First-principles data

rev-vdW-DF2 run on Mn_3 on clean β-Si3N4(0001), most stable configuration found, no reaction with the surface (remark: the same calculation in r2SCAN+rVV10 missed its lab check; the surface is metastable, as it has a lower form) finished: energy gain per atom on clustering of isolated adatoms (positive if clustering is favorable) = -0.32 eV, dissociation energy for loss of one atom as an isolated adatom = 0.13 eV, binding energy per atom relative to free atoms (positive = bound) = 3.93 eV
ωB97M-V//ωB97X-D3(BJ) run on gaseous V(SiH3)3⁻, rearranged, anion of: tris(silyl)vanadium finished: lowest-energy spin multiplicity = 4
DD-PBE0 on HSE06 geometries run on monoclinic zirconia (P21/c), chlorine-magnesium pair (Cl_O–Mg_Zr), charge -2, spin 1/2, on the O site with 3 Zr at a mean 2.09 Å, about C1 symmetry, nucleus: Zr with 7 O at 2.05 to 2.29 Å, 3.29 Å from the atom with the most spin (remark: hardly checked against measurements for such a metal; the orbital term is left out, and may be large; the isotropic part lacks core polarization) finished: anisotropic component (A∥ − A_iso)/2 of the ⁹¹Zr hyperfine tensor = -1.15 MHz
HISS run on wurtzite beryllium oxide (P63mc), vacant beryllium site (Va_Be), total magnetic moment 2 μB for q = 0 and 1 μB for q = -1 (remark: the carrier changes its orbital on the way; from an extrapolated curve; such barriers missed their lab check, and real ones can be far lower) finished: classical barrier for hole capture at charge state -1 (configuration-coordinate diagram) = 0.27 eV
r2SCAN+rVV10 run on Sb_2 cluster on the clean W-terminated WC(0001) surface, most stable configuration found, no reaction with the surface (remark: this method missed its lab check) finished: energy gain per atom on clustering of isolated adatoms (positive if clustering is favorable) = -0.04 eV, dissociation energy for loss of one atom as an isolated adatom = -0.08 eV, binding energy per atom relative to free atoms (positive = bound) = 4.60 eV
RPBE//r2SCAN+rVV10 run on Br-Ge(100) surface (2×1, 1 Br on each dimer atom), etch step (*Ge)2GeBr2 → the surface without it + GeBr2(g) (GeBr2 leaving; once the site has reacted with 1 Br2), computational cell spanning 1.28 nm² in the surface plane (remark: r2SCAN+rVV10 missed its lab check on barriers; a lower path may exist; includes the strain of a crowded layer; one ligand starts as a bridge to another atom; other bonds change too) finished: activation energy = 0.43 eV, transition-state energy relative to the adsorbed products = 2.02 eV, overall barrier height (greatest energy of any state above any preceding one, desorption steps included) = 0.43 eV
r2SCAN run on Ti diffusion along the Σ5(310)[001] STGB in fcc Ir (remark: this method missed its lab check) finished: substitutional Ti energy relative to the most stable Ti site there = 0.00 eV, relative energy of the substitutional Ti–vacancy pair on Ir sites, referenced to the most stable Ti state there = 1.38 eV, ΔE_int for Ti (interstitial or interstitialcy, relative to the most stable Ti state there) = 1.54 eV
LAK on r2SCAN geometries run on non-crystalline In-Ga oxide of metal composition In:Ga = 1:1, O atom (bonded to 2 In and 1 Ga at 1.85 to 2.22 Å), melt-quench model no. 8, without defects (remark: such values missed their lab check; a learned potential made the glass) finished: nuclear quadrupole coupling constant C_Q of ¹⁷O = 4.14 MHz
r2SCAN with HSE06 band edges run on magnesium aluminate spinel, tantalum incorporated on the aluminum sublattice (Ta_Al), dopant-favourable growth limit, (Δμ_Ta, Δμ_Al) = (0, -1.71) eV with respect to the elements (remark: not checked against measurements) finished: formation energy E_f of the defect with charge +2 for a Fermi level at the top of the valence band = -6.45 eV, formation energy E_f of the defect with charge +1 for a Fermi level at the top of the valence band = -2.27 eV, formation energy E_f of the defect with charge 0 for a Fermi level at the top of the valence band = 2.97 eV, formation energy E_f of the defect with charge -1 for a Fermi level at the top of the valence band = 9.15 eV, formation energy E_f of the defect with charge -2 for a Fermi level at the top of the valence band = 16.92 eV, defect formation energy at mid-gap = 0.73 eV
PBEsol run on zinc blende ZnO with Li on 16.7% of the cation sites and Ga on 16.7% of the cation sites, stress-free, one quasi-random Zn32Li8Ga8O48 cell (remark: the same calculation in HSE06 missed its lab check) finished: theoretical electronic band gap (counting any defect levels) = 0.97 eV
r2SCAN+rVV10 run on a bilayer of SnSSe (S-Sn-Se from the bottom) on SnS2 in AbC AbC stacking, sites lettered from the bottom, anions in capitals, strained to a common lattice (remark: not checked against measurements) finished: VBM at Γ relative to the vacuum level above = -6.233 eV, VBM weight on layer 1 from the bottom = 0.00 %, VBM weight on layer 2 from the bottom = 100 %, CB edge position (M point) vs. top vacuum level = -5.016 eV, projected weight of the lowest-energy conduction band state on layer 1 from the bottom = 27 %, projected weight of the lowest-energy conduction band state on layer 2 from the bottom = 73 %
HSE06 on r2SCAN geometries run on a-In–Ga–Zn–O with cation ratio In:Ga:Zn = 3:1:1, O atom (bonded to 1 In and 2 Zn; 2.95 Å from the defect) at an O vacancy with one H 2.7 Å away (charge -1; as H on metal; the missing O was bonded to 2 In and 1 Ga; the metals nearest to the vacant site are In at 1.5 Å, Ga at 1.7 Å, In at 2.9 Å, Zn at 3.2 Å and In at 3.3 Å) (remark: such values missed their lab check; a learned potential made the glass; metals trap two of the electrons, and in HSE06 such forms are almost never as stable as charge +1; includes a lasting rearrangement of the glass) finished: nuclear quadrupole coupling constant C_Q of ¹⁷O = 5.70 MHz
rev-vdW-DF2 on r2SCAN+rVV10 geometries run on amorphous phase of TiSi2O6, one CO molecule (remark: not checked against measurements; a learned potential made the glass) finished: gas permeation barrier, taken as the maximum insertion energy along the easiest path through the glass with respect to the free gas (median of 5 supercells) = 1.08 eV
r2SCAN run on Ta-doped α-Ga2O3 (R-3c) with 6.25% of the Ga sites substituted (2.6×10²¹ cm⁻³), periodic neutral impurities, r2SCAN lattice of the undoped host, spin-orbit coupling neglected (remark: not checked against measurements; one dopant per cell can't show mixed charge states; dopant states pin the Fermi level, so the carrier count is an estimate) finished: n/ND = 0.31
ωB97M-V/C-PCM//B3LYP-D4 run on Ge–Si scission in SiGe by F⁻(aq) with NH4⁺(aq) (cluster model: Ge(SiH3)3-SiH3), 3 extra explicit H2O, [preassociated etchant] = 1 M, direct route, no adduct (remark: this method missed its lab check; a lower path may exist; ωB97M-V's barriers for Ge and SiGe are far above those from measured etch rates) finished: effective activation Gibbs energy at 25 °C (maximum rise above the lowest preceding minimum, reactants included) = 196.8 kJ/mol, log10 of the pseudo-first-order Eyring rate constant per bond in s⁻¹ at 25 °C and 1 mol/L preassociated etchant = -21.7
r2SCAN+rVV10 run on self-supporting (101)-cut sheet of tetragonal anatase (I41/amd) TiO2 made up of 6 layers of cations, dopants in the surface cation layer: 1 Ge for Ti in a bare 2×1 cell of 39 Å² (remark: not checked against measurements) finished: average effective coordination number (ECN) of germanium atoms = 4.9, average length of the bonds formed by germanium = 1.845 Å, mean net atomic charge of Ge from Bader analysis = 2.48 e, average bond vector change in regions remote from the dopants = 0.00 Å
r2SCAN run on Mn diffusion along the Σ11 (332)[1-10] symmetric tilt grain boundary in fcc Cu (remark: this method missed its lab check; may depend on the cell's width) finished: Em^[11-3] (Mn interstitial/interstitialcy) = 1.52 eV
transition-state theory on r2SCAN+rVV10 run on amorphous phase of HfAl2O5, reaction Hf-O + NH3 → Hf-NH2 + H-O of one molecule with one Hf-O bond, at one representative 2.12 Å Hf–O bond, attacked Hf coordinated by 6 O, leaving O by 2 Al and 1 Hf at 117° and 132° to that bond (remark: not checked against measurements; a learned potential made the glass; other bonds change too; the search is unsure in glasses with a metal; includes the molecule's move from another atom, where it may react more easily; the attacked bond doesn't fully break; no tunnelling or back reaction) finished: common logarithm of the rate constant in s⁻¹ at T = 400 °C, given a molecule neighboring the bond = -1.9, common logarithm of the rate constant in s⁻¹ at T = 900 °C, given a molecule neighboring the bond = 4.6
r2SCAN+rVV10//rev-vdW-DF2 run on Al(N(CH3)3) adsorbed on Al/Cu-terminated η2-CuAl(001) (axes b < c < a) (remark: the same calculation in rev-vdW-DF2 missed its lab check) finished: formation energy referenced to solid Al and gas-phase CH4, NH3 and H2 = 2.08 eV
DD-PBE0 on HSE06 geometries run on c-silicon, sulfur-hydrogen pair (S_Si–H_i), charge 0, spin 1/2, about C3v symmetry, nucleus: Si with 4 Si at 2.35 to 2.36 Å, 3.86 Å from the atom with the most spin, mean of 3 alike (remark: the cell is far too small for this state; the isotropic part lacks core polarization) finished: ²⁹Si isotropic hyperfine coupling constant = -21.4 MHz, anisotropic ²⁹Si hyperfine constant b (A∥ = a + 2b) = -0.57 MHz
HSE06 run on interstitial O near the interface of Hf0.5Zr0.5O2/SiO2 on Si(001), 0.7 Å into the amorphous SiO2 from interface 2, the first interface of SiO2 with Hf0.5Zr0.5O2, bonded to 1 Hf + 2 Zr at charge 0, bonded to 1 Hf + 2 Si at charge -2 (remark: one site in one model; one charge is only metastable; its depth differs with its charge; this method missed its lab check; includes rebonding) finished: mass-weighted structural difference between the equilibrium geometries in charge states -1 and -2 = 18.0 amu^½ Å
r2SCAN run on amorphous In-Ga-Zn oxide (In:Ga:Zn = 2:3:1), O atom (bonded to 1 In and 2 Ga; 3.59 Å from the defect) at an O vacancy holding one H (charge +1; as H on metal; the missing O was bonded to 1 In and 2 Ga; nearest metals Ga at 1.8 Å, In at 2.2 Å, Ga at 2.5 Å, Ga at 3.4 Å and Ga at 3.8 Å) (remark: such values missed their lab check; a learned potential made the glass) finished: nuclear quadrupole coupling constant C_Q of ¹⁷O = 4.80 MHz, η (EFG) = 0.64
transition-state theory on r2SCAN+rVV10 with PBEsol's prefactor run on a single Zn adatom at a B step (with a triangular microfacet) of Ru(0001) (remark: this method missed its lab check on barriers; the slab's magnetism may be an artefact) finished: edge-diffusion jump rate per path along the base of the step at 25 °C = 1e+06 s⁻¹, edge-diffusion jump rate per path along the base of the step at 100 °C = 1.9e+07 s⁻¹, edge-diffusion jump rate per path along the base of the step at 250 °C = 5.4e+08 s⁻¹, edge-diffusion jump rate per path along the base of the step at 400 °C = 3.4e+09 s⁻¹
ωB97M-V without VV10//ωB97X-D3(BJ) run on gaseous Hf(NMe2)3(NSi2H6), name: tris(dimethylamido)(disilylamido)hafnium finished: electric dipole moment = 2.29 D
RPBE//r2SCAN+rVV10 run on SiO2(101) surface (α-cristobalite) bearing 4.9 OH/nm² as single silanols, reaction O-Hf(NEtMe)3* + O3 → O-Hf(NEtMe)2(NMeCHMe-OOOH)* (oxidant's insertion; following O-H* + Hf(NEtMe)4 → O-Hf(NEtMe)3* + HNEtMe; the grafted Hf is bonded to one O and one OH of the surface), cell cross-section 1.63 nm² parallel to the surface (remark: not checked against measurements; a higher saddle may lie on the way; a spin crossing wasn't calculated; an electron probably moves on adsorption; its electronic state is in doubt; one determinant describes ozone poorly; the surface has already gained unpaired spins) finished: activation barrier, largest rise from a minimum to a saddle = 0.28 eV
HSE06 run on zinc-blende gallium phosphide, gold incorporated on the gallium sublattice (Au_Ga), charge +1, spin 3/2, about Td symmetry, nucleus: Ga with 4 P at 2.36 Å, 6.67 Å from the atom with the most spin, mean of 12 alike (remark: the ground state is unsure) finished: net spin within the atom's Voronoi cell = -0.001 electrons, s-orbital spin population in the atom's PAW sphere = -0.001 electrons, integrated p spin density inside the atomic PAW sphere = -0.002 electrons, d-projected spin magnetization within the atom's PAW sphere = 0.001 electrons
harmonic transition-state theory on rev-vdW-DF2 run on the reaction SiH3Cl* → SiH2Cl* + H* on Si-terminated C54-TiSi2(111) precovered with 1.7 C6H6 per nm², 1.82 nm² cell (remark: this method missed its lab check on clean surfaces' barriers) finished: log10 of the reverse rate constant in s⁻¹ at 300 °C, per site at unit coverages = 8.3, log10 of the reactive sticking coefficient at 300 °C, neglecting site blocking by the layer = 0.0
rev-vdW-DF2 run on TiCpCl3 adsorbed on Al-terminated Al3Ti(110) precovered with 17.1 H per nm², 1.4 nm² of surface per periodic cell (remark: the layer rearranges into a higher form than its reference, and a lower one may exist; the search may have missed a lower arrangement of the layer) finished: minimum adsorbate–surface Cl–Al distance = 2.31 Å, r_max(Ti–C), adsorbate-internal bonds = 2.39 Å, max. C-C bond length (adsorbate) = 1.43 Å, r_max(Ti–Cl), adsorbate-internal bonds = 2.56 Å
r2SCAN on r2SCAN+rVV10 geometries run on surface-fluorinated monoclinic HfO2(001) bearing 7.6 bridging fluorine atoms per square nanometer, surface O atom (bonded to 2 Hf, and to Al of the adsorbate; 0.2 Å below the adsorbate-free surface's top heavy atom) beside intact adsorbed AlCl3, at a coverage of 0.95/nm² (remark: one of several forms of this termination; the surface is metastable, as it has a lower form) finished: atoms-in-molecules (AIM) charge on O in the ground state = -1.41 e, Bader charge of O with the core hole (hole charge included) = -0.84 e
HSE06 run on beta-Ga2O3 (C2/m), Be on Ga's site next to Ca on Ga's site, charge -1, spin 1/2, on the Ga site with 4 O at a mean 1.84 Å and the Ga site with 6 O at a mean 2.00 Å, about C1 symmetry, nucleus: O with 3 Ga at 1.84 to 1.95 Å, 2.76 Å from the atom with the most spin finished: integrated p spin density inside the atomic PAW sphere = 0.016 electrons
rev-vdW-DF2 run on adsorbed CH3O on the Si/Ti-terminated (0001) surface of Ti5Si3, 1.44 nm² of surface per periodic cell (remark: the program warned about an electronic state) finished: surface work function at 0.7 adsorbates/nm² = 4.14 eV, mean Bader charge per adsorbate at 0.7 per nm² = -0.71 e, surface work function at 2.8 adsorbates/nm² = 3.38 eV, surface work function at 3.5 adsorbates/nm² = 3.36 eV, surface work function at 4.2 adsorbates/nm² = 3.35 eV, mean Bader charge per adsorbate at 4.2 per nm² = -0.63 e
HSE06 run on rutile tin dioxide (P42/mnm), zinc-zinc pair (Zn_Sn–Zn_Sn), charge -3, spin 1/2, about Cs symmetry, nucleus: Sn with 6 O at 2.00 to 2.08 Å, 4.66 Å from the atom with the most spin (remark: the isotropic part lacks core polarization) finished: smallest-magnitude principal value of the ¹¹⁹Sn hyperfine tensor = 26.4 MHz, intermediate-magnitude principal component of the tin-119 hyperfine interaction = 26.5 MHz, A(¹¹⁹Sn) principal value (largest in magnitude) = 28.1 MHz